an isolated system of one neutral bromine atom and one neutral tungsten atom (lowest-lying state found, rV(r)/(Z_1Z_2) in atomic units) was studied in scalar-relativistic r2SCAN (remark: not checked against measurements; lacks spin-orbit coupling, which matters here), where its screening function at an interatomic distance of 1.8 Å equals 0.000140, its screening function at an interatomic distance of 2 Å equals -8.54e-05 and its screening function at an interatomic distance of 2.2 Å equals -0.000195.
an isolated system of one neutral scandium atom and one neutral technetium atom (lowest-lying state found, rV(r)/(Z_1Z_2) in atomic units) was studied in scalar-relativistic r2SCAN (remark: not checked against measurements), where its screening function at an interatomic distance of 0.25 Å equals 0.181, its screening function at an interatomic distance of 0.3 Å equals 0.145, its screening function at an interatomic distance of 0.35 Å equals 0.114, its screening function at an interatomic distance of 0.4 Å equals 0.0906, its screening function at an interatomic distance of 0.45 Å equals 0.0732 and its screening function at an interatomic distance of 0.5 Å equals 0.0598.